Calculated properties

crystal; space group; system; method; remark; result
wurtzite AlN; -; (Ge_Al–S_N) defect complex, charge +1, spin 1/2, about Cs symmetry, nucleus: Al with 4 N at 1.89 to 1.90 Å, 3.33 Å from the atom with the most spin; HSE06; "this charge is never the stable one; the isotropic part lacks core polarization"; "²⁷Al isotropic hyperfine coupling constant 33.4 MHz; axial part b of the aluminum-27 hyperfine interaction (A∥ = A_iso + 2b) 2.48 MHz"
gaseous Al3(C6H18PSi2)3H6 in the saturated vapor over solid Al3(C6H18PSi2)3H6 (C6H18PSi2 has SMILES C[Si](C)(C)[P-][Si](C)(C)C); -; molecular crystal, space group P63; r²SCAN-D4//rev-vdW-DF2; "the same calculation in rev-vdW-DF2 missed its lab check on differences between like compounds; melting and decomposition are ignored; this method overstates metal-organics' vapor pressures, on average over tenfold"; amount fraction at the temperature at which the equilibrium vapour pressure is 1 Torr 1
Si–Ge bond oxidation in Si(OH)2F-GeH3 (SiGe model cluster) by aqueous HO2⁻; -; 3 further explicit waters, etchant at 1 mol/L, multistep oxidation; PBE0-D3(BJ)/SMD//B3LYP-D4; "this method missed its lab check; the vibrations don't confirm a saddle"; Gibbs free energy change at 25 °C from the separated reactants to transition state 1 (Si-O bond-forming step) 10.1 kJ mol⁻¹
monoclinic HfO2; P21/c; interstitial H next to interstitial O, net spin 1 μB at charge +2 and 0 μB at charge +1, in a metastable form at charge +2; HSE06; "the pair isn't bound at some charges; one charge is only metastable; such values missed their lab check"; "structural relaxation energy of the q = +2 state from the atomic positions of the q = +1 state 0.51 eV; Huang–Rhys factor S for relaxation in charge state +2 from the geometry of charge state +1 13; effective vibrational quantum ħΩ at charge +2 along the generalized coordinate Q between charge states +2 and +1 24 meV; effective vibrational quantum ħΩ at charge +1 along the generalized coordinate Q between charge states +2 and +1 29 meV"
am-Al2O3 with a surface OH concentration of 7.2 per nm²; -; O atom (bonded to P, and to Al of the surface) of intact adsorbed BuPO3H2, coverage 0.45 per nm²; r²SCAN ΔSCF on r²SCAN+rVV10 geometries; "not checked against measurements; one small patch, and a learned potential made the glass; the surface is metastable, as it has a lower form"; "core-level O 1s binding-energy shift (relative to O bonded to P in gaseous BuPO3H2) 0.62 eV; initial-state part of the O 1s shift (relative to O bonded to P in gaseous BuPO3H2) 1.46 eV; final-state (screening) part of the O 1s shift (relative to O bonded to P in gaseous BuPO3H2) -0.84 eV"
gaseous Ir(CO)2(NO); -; name: dicarbonyl(nitrosyl)iridium; G0W0@ωB97X-D3(BJ)//ωB97X-D3(BJ); not checked against measurements; vertical ionization energy from occupied level 13 (counted from the HOMO, degenerate levels as one) 36.7 eV
cubic BN (F-43m) with Ge on 3.12% of the N sites (2.7×10²¹ cm⁻³); -; periodic array of neutral dopants, at the undoped r2SCAN lattice, site symmetry 3m, no spin-orbit coupling; r2SCAN; "not checked against measurements; another form is close in energy, and other methods may prefer it"; "doping-induced energy shift of the lowest sublevel of the split minority-spin conduction band minimum -0.060 eV; spectral weight of the lowest level of the split conduction band edge (minority spin) 31 %; doping-induced shift of the second-lowest level of the split conduction band edge (minority spin) 0.097 eV; minority-spin spectral weight carried by the second-lowest level arising from the splitting of the conduction band minimum (CBM) 65 %"
aqueous Ge–Si hydrolysis (cluster: Ge(SiH3)3-SiH3, model for: SiGe, reagent: H2O, assisting species: NH3); -; 3 further explicit waters, etchant at 1 mol/L, direct path with no adduct; PBE0-D3(BJ)/SMD//B3LYP-D4; this method missed its lab check; "Gibbs free energy of association of the separated reactants into the reactant complex at 25 °C 31.2 kJ mol⁻¹; free energy of TS1 (forming Ge-O, breaking Ge-Si) relative to isolated reactants at 25 °C 174.1 kJ mol⁻¹; G(intermediate) − G(separated reactants) at 25 °C (bond broken, new group on the center) 154.5 kJ mol⁻¹; ΔG of TS2 vs. separated reactants (H transfer, 25 °C) 159.4 kJ mol⁻¹; product-complex free energy at 25 °C, referenced to the free reactants 60.3 kJ mol⁻¹"
transfer of one hydrogen atom from SiH3CH3* to the surface, leaving SiH2CH3*, on NiSi(111) (Ni/Si-terminated, 1.7 preadsorbed CH2CHCH2/nm²); -; 1.16 nm² cell; r²SCAN+rVV10//rev-vdW-DF2; not checked against measurements; reaction energy for separately adsorbed reactants and products -1.36 eV
the product complex of the gas-phase ligand exchange HfF4 + SiH2I2 → HfF3I + SiH2FI; -; singlet; ωB97X-D3(BJ); -; "Hf–F distance (bond broken in the reaction) 2.39 Å; Mayer bond index of the Hf-F bond that the reaction cleaves 0.18; Si–I distance (bond broken in the reaction) 3.90 Å; Mayer bond index of the Si-I bond that the reaction cleaves 0.00; Hf-I internuclear distance for the bond formed in going from reactants to products 2.70 Å; bond order (Mayer) of the Hf–I bond formed on going from reactants to products 1.03"
hydrogen-covered Si(001) (2×1 reconstruction, lateral strain −3.0%); -; neutral N atom on Si's site, 2.22 nm² cell; rev-vdW-DF2//r²SCAN+rVV10; "r2SCAN+rVV10 missed its lab check; includes a rearrangement of the surface; the dopant has lost some of that site's bonds"; E_seg(9→2), negative if favourable -0.59 eV
diamond-cubic Ge; -; Be_Ge, at the measured lattice, charge -2, Td symmetry; PBEsol; -; mean bond length d_Be–Ge from the defect Be to its 4 nearest Ge atoms (64-atom host supercell, 1×1×1 k-mesh) 2.232 Å
zincblende GaP; -; (Si_Ga–V_Ga) defect complex, charge 0, Cs symmetry; HSE06 at r²SCAN's lattice; the ground state's spin is unsure; mean bond length d_Si–P from the defect Si to its 4 nearest P atoms (64-atom host supercell, 1×1×1 k-mesh) 2.281 Å
Si(100)-(2×1), with one Cl on each dimer atom; -; "etch step Cl2(g) → Cl (on the site's neighbour Si) + Cl (on the site's own Si), with the surface's Si-Si parted (the first reaction of Cl2 near the Si-Si back bond of (*O)(*Si)(*SiCl)SiCl; O inserted in one of its back bonds), 1.18 nm² cell"; r²SCAN+rVV10; "this method missed its lab check on barriers; another bond may react more easily"; "ΔE‡ relative to the adsorbed reactants 0.58 eV; saddle-point energy relative to the separated-reactant asymptote 0.37 eV; backward activation energy E_a,b 2.74 eV; overall activation barrier ΔE‡ (largest uphill difference between any state and a subsequent one) 0.58 eV"
luzonite Ga3AlAs4; P-43m; Ti_i, an ordered alloy; DD-RSH-CAM; "a lower state may be missing; less sure for a partly filled d or f shell; this method missed its lab check"; "charge-state transition level (+/2+) referenced to the VBM 0.78 eV; charge-state transition level (+/2+) under the CBM 1.11 eV"
alpha-cristobalite SiO2 (101) surface carrying 4.9 × 10¹⁴ single silanols/cm²; -; band of the N-H stretch of NH bonded to C and Hf (one mode per cell) at the reacting site after the step O-HfCl3* + MeNH2 → O-HfCl2(NHMe)* + HCl (earlier: HfCl4 binds at O-H and loses Cl as HCl), 1.6 nm² cell; r²SCAN+rVV10; "such values missed their lab check in r2SCAN+rVV10; the product may have lower forms"; "harmonic frequency 3457 cm^-1; anharmonic wavenumber ν̃_anh (Morse approximation) 3297 cm^-1; vibrational wavenumber in the harmonic approximation with hydrogen exchanged for deuterium 2524 cm^-1"